Calculated properties

monoclinic InAc₂NaTe₄ (P2/m) by r²SCAN+rVV10 shifted to the HSE06 gap => refractive index at long wavelengths 2.75, electronic permittivity 7.57, refractive index at 589 nm 3.19, birefringence at long wavelengths 0.052, birefringence at 589 nm 0.060, onset of direct absorption at 1 per μm 2.02 eV
rhombohedral NiOHCl (R3m) by r²SCAN+U+rVV10 shifted to the HSE06 gap => refractive index at long wavelengths 1.86, electronic permittivity 3.46, refractive index at 589 nm 1.89, birefringence at long wavelengths 0.011, birefringence at 589 nm 0.014, Abbe number 39